We ran r2SCAN on wurtzite-stannite copper zinc germanium sulfide and found that its high-frequency dielectric constant is 7.74, its lowest optical phonon frequency ω_opt(Γ) is 63 1/cm, its maximum zone-center phonon frequency with LO-TO splitting is 395 1/cm and its average frequency of the IR-active modes is 204 1/cm. Measurements on Cu2ZnGeS4 (phase not stated) find an electronic permittivity of 6.3 (Sellmeier extrapolation to infinite wavelength, spectroscopic ellipsometry).

We ran r2SCAN on Ca2Ge3O8 (space group C2/m) and found that its high-frequency dielectric constant is 3.41, its lowest optical phonon frequency ω_opt(Γ) is 130 1/cm and its maximum zone-center phonon frequency with LO-TO splitting is 743 1/cm.

We ran r2SCANh on Li2ThTe3 (space group C2/m) and found that its high-frequency dielectric constant is 6.96, its lowest optical phonon frequency ω_opt(Γ) is 45 1/cm and its maximum zone-center phonon frequency with LO-TO splitting is 262 1/cm.

When Ba2ZnO2Cl2 (space group C2/m) is calculated with HSEsol, the high-frequency dielectric constant is 3.26, the lowest optical phonon frequency ω_opt(Γ) is 78 1/cm and the maximum zone-center phonon frequency with LO-TO splitting is 766 1/cm.

When Hf2TiO6 (space group Pbcn) is calculated with r2SCANh, the high-frequency dielectric constant is 4.75, the lowest optical phonon frequency ω_opt(Γ) is 65 1/cm and the maximum zone-center phonon frequency with LO-TO splitting is 836 1/cm.

We ran r2SCANh on NbKS5 (space group P21/c) and found that its high-frequency dielectric constant is 5.40, its lowest optical phonon frequency ω_opt(Γ) is 22 1/cm and its maximum zone-center phonon frequency with LO-TO splitting is 539 1/cm.

We ran HSE06, on the structure from r2SCAN+U on pseudobrookite ferric titanate and found that its high-frequency dielectric constant is 5.18.

When samarium pyrogermanate (space group C2/m) is calculated with HSE06, the high-frequency dielectric constant is 3.17, the lowest optical phonon frequency ω_opt(Γ) is 68 1/cm and the maximum zone-center phonon frequency with LO-TO splitting is 988 1/cm.